DFT results

compound & symmetry & case & theory & remark & result \\
\hline
monoclinic HfO2 & P21/c & F on O's site next to a vacancy of O, charge +1, on the O site with 4 Hf at 2.14 to 2.25 Å and the O site with 3 Hf at 2.04 to 2.14 Å, atom: O with 4 Hf at 2.12 to 2.29 Å, 2.5 Å from the defect & HSE06 ΔSCF on r²SCAN geometries & such values missed their lab check & O 1s XPS chemical shift vs. the equivalent site in the defect-free crystal 0.39 eV; O 1s BE shift referenced to the mean over O sites in the pristine host 0.65 eV \\
quartz (silicon(IV) oxide) & P3221 & C_{O}–Na_{i} pair, charge -1, atom: O with 1 Si at 1.55 Å and 1 Na at 2.17 Å, 1.8 Å from the defect & HSE06 ΔSCF on r²SCAN geometries & such values missed their lab check & O 1s BE shift vs. pristine crystal -4.36 eV \\